First-principles data

RPA@r²SCAN gives hexagonal NbC (niobium monocarbide) [P-6m2, no. 187] an energy relative to the rock-salt phase of 445.3 meV atom⁻¹. WC predicts that zinc-blende ZnSe [F-43m] (started as R3m) (remark: doubtful: it includes the strain energy of another functional's geometry) has an energy relative to the rock-salt phase of -259.2 meV atom⁻¹.